DFT results

crystal, space group, system, method, result
K2Pu2HfTe6, C2/m, -, r2SCAN+rVV10, theoretical smallest valence-to-conduction band separation at the same k-point 0.60 eV; theoretical band gap including spin-orbit coupling 0.56 eV
La2Pd4ZnSb3, P-4m2, -, r2SCAN, average Bader volume of La 23.0 Å3; average Bader volume of Pd 21.2 Å3; average Bader volume of Zn 15.8 Å3; average Bader volume of Sb 24.0 Å3
Ti₂CuN, Cmcm, -, r2SCAN, K0 182 GPa
La₆As₂PS₃, C2/m, -, r2SCAN+rVV10, volume 27.1 Å3/atom
C₁₉H₁₁NO₂, Pc, -, r2SCAN+rVV10, average Bader volume of C 10.2 Å3; average Bader volume of H 6.5 Å3; average Bader volume of O 14.7 Å3; average Bader volume of N 22.1 Å3
Sr(NH₃)₂Br₂, C2/m, -, r2SCAN+rVV10, E(VB) − E(VB−1) 0.20 eV
RuCuAl₂, Cmme, ruthenium-99 Mössbauer spectra, r2SCAN, Ru isomer shift δ (vs. Ru metal) -0.44 mm/s; Ru Mössbauer quadrupole coupling constant e²qQ -0.73 mm/s; Vzz at the Ru nucleus -9.42 ×10²¹ V/m²; ruthenium electric field gradient (EFG) asymmetry parameter 0.03
AgNbTeO6, P-31c, -, r2SCAN shifted to the HSE06 gap, theoretical absorption onset relative to the band gap 0.21 eV; optical absorption edge at 10 μm⁻¹ (direct transitions only) 3.88 eV; 589 nm absorption coefficient due to k-conserving transitions 0.00 per μm; ideal solar cell efficiency for a 0.5 μm thick absorber with direct absorption only 14.5 %